1. reaction Ti(CH3CH(CH2)CH3)Br3* → Ti(CH3C(CH2)CH3)Br3* + H* on Al-terminated γ-TiAl(110): harmonic transition-state theory on RPBE//rev-vdW-DF2 (remark: further bonds break past the saddle) 200 °C forward rate constant, log10(k/s⁻¹) 5.1, 300 °C forward rate constant, log10(k/s⁻¹) 6.5, 400 °C forward rate constant, log10(k/s⁻¹) 7.5, log10 of the backward rate constant in site⁻¹ s⁻¹ at 300 °C and unit coverages 9.6
2. Ir (Fm-3m), free-standing 1.16 nm thick (100) film, 6 atomic layers: RPBE on rescaled r²SCAN geometries (remark: this method missed its lab check on elements' work functions) work function 5.41 eV
3. Heusler Cu2HfAl, at the r2SCAN equilibrium geometry: PBEsol + Boltzmann transport with a constant mean free path (remark: not checked against measurements) orbital magnetoresistance with the field perpendicular to the current (three-axis average, field × mean free path = 100 T nm) 0.21 %, orbital magnetoresistance with the field perpendicular to the current (three-axis average, field × mean free path = 1000 T nm) 11 %, longitudinal orbital MR (three-axis average, field × mean free path = 100 T nm) 0.29 %, longitudinal orbital MR (three-axis average, field × mean free path = 1000 T nm) 14 %
4. amorphous phase of In-Ga-Zn-O with 2:1:1 cation stoichiometry, H atom (neighbours In at 1.75 Å (which has 3 O), In at 2.13 Å (5 O); nearest O at 2.60 and 2.63 Å) at interstitial H (charge -1; as H on metal; nearest metals In at 1.7 Å, In at 2.1 Å, Zn at 2.5 Å, In at 3.2 Å and In at 3.4 Å): DFT-r2SCAN (remark: such values missed their lab check, which had only other elements; a learned potential made the glass; usually not the lowest form at this charge; includes a lasting rearrangement of the glass) NQCC C_Q for ²H 0.063 MHz, electric-field-gradient (EFG) asymmetry η 0.25